Calculated properties

With HSE06, we obtain for Al incorporated on the Pb sublattice (site 2 of 2) in Pb4CdTe5 (C2/m) (1 in 12) a theoretical widest gap near the Fermi level of 0.478 eV and a theoretical gap between filled and empty levels of 0.000 eV.